{"formula": "oxygen vacancy near the a-ZrO2/a-Al2O3 interface", "case": "1.9 Å from interface 1 on the amorphous Al2O3 side", "xc": "HISS", "remark": "one site in one model; shallow levels aren't counted; includes a wider rearrangement of the stack; a lower structure may be missing", "equilibrium trap charge state with E_F at E_v of a-ZrO2 [e]": 2, "stable charge state with the Fermi level at the conduction band minimum of a-ZrO2 [e]": 0.00}